r2SCAN meta-GGA run on ScInPbI₆ [P312] finished: incompressibility = 14 GPa
DFT-LDA run on Cu₅Co₃PtNi [P4mm] finished: DOS within ~0.2 eV of EF = 1.123 states/eV per atom, degree of spin polarisation around EF = -65.14 %, largest on-site spin moment = 1.584 μB
PBE0@PBE run on PbAl2ZrO6 [R32] finished: calculated direct gap Eg,dir = 5.111 eV
DFT (PBEsol) run on Ba₂SrCaS₄ [P2/m] finished: S-wave velocity of the polycrystalline material = 2.766 km s⁻¹, elastic Debye temperature θD = 301.1 K